DFT results

Within MACE-MPA-0 (machine-learned potential), Pb2Sn2SeTe3 (C2/m) (remark: without LO-TO splitting) is found to have a highest Γ-point phonon frequency of 112 cm^-1.